Simulation summary

At the PBEsol+DMFT level, a (110) slab of CuAsO₄ in I4₁md, tetragonal (9.0 Å thick) shows a largest screened d-shell local moment in the paramagnetic phase of 0.168 Bohr magnetons and a maximum short-time (τ = 0) d-shell moment of 0.991 Bohr magnetons.
According to PET-OMAD-S+D3(BJ) (machine-learned potential), Ga_Cu in CuCNS in P6₃mc, hexagonal (1 in every 8 substituted) has an energy of substitution of 0.73 eV.